We ran PBEsol+DMFT on orthorhombic Cu2Fe5Pd (Imm2) and found that its maximum long-time d-shell magnetic moment in the paramagnetic phase is 2.040 Bohr magnetons and its largest equal-time local magnetic moment of any d shell is 2.513 Bohr magnetons.
When Nb6FeSb2 (P-62m) (on the lattice of Zr6FeSb2) is calculated with PBEsol+DMFT, the maximum long-time d-shell magnetic moment in the paramagnetic phase is 0.302 Bohr magnetons, the largest equal-time local magnetic moment of any d shell is 1.867 Bohr magnetons and the m*/m_band is 1.208.
We ran PBEsol+DMFT on Fe8Ag (I4/mmm) and found that its maximum long-time d-shell magnetic moment in the paramagnetic phase is 1.935 Bohr magnetons and its largest equal-time local magnetic moment of any d shell is 2.425 Bohr magnetons.
We ran PBEsol+DMFT on Zr2PdAuGa4 (Amm2) and found that its maximum long-time d-shell magnetic moment in the paramagnetic phase is 0.028 Bohr magnetons, its largest equal-time local magnetic moment of any d shell is 0.776 Bohr magnetons and its m*/m_band is 1.004.